Simulation summary

DD-r2SCAN predicts that Sr on the Al site (Sr_Al) in aluminum nitride (net spin 1 μB at charge 0 and 0 μB at charge -1) has a generalized coordinate change ΔQ, charge states 0/-1 of 2.15 amu^½ Å and a largest single-atom relaxation between charge states 0 and -1 of 0.16 Å.
DD-r2SCAN gives a Ni interstitial defect (Ni_i) in baddeleyite-type hafnium oxide (net spin 0 μB at charge +2 and 1 μB at charge +1) a generalized coordinate change ΔQ, charge states +2/+1 of 2.14 amu^½ Å and a largest single-atom relaxation between charge states +2 and +1 of 0.14 Å.
HSE06 predicts that the Cl–C complex (Cl_i–C_Si) in silicon (net spin 0 μB at charge +1 and 1 μB at charge 0) has a generalized coordinate change ΔQ, charge states +1/0 of 1.62 amu^½ Å and a largest single-atom relaxation between charge states +1 and 0 of 0.21 Å.
HSE06 predicts that Re on the Al site (Re_Al) in α-alumina (net spin 1 μB at charge -3 and 0 μB at charge -4) (remark: one charge is never the lowest (negative U); an unsure charge correction) has a generalized coordinate change ΔQ, charge states -3/-4 of 5.14 amu^½ Å and a largest single-atom relaxation between charge states -3 and -4 of 0.57 Å.
HISS gives the vacancy–P complex (V_Si–P_Si) in quartz (silica) (space group P3_221) (net spin 1 μB at charge 0 and 0 μB at charge -1, in a metastable form at charge -1) a generalized coordinate change ΔQ, charge states 0/-1 of 6.85 amu^½ Å and a largest single-atom relaxation between charge states 0 and -1 of 0.98 Å.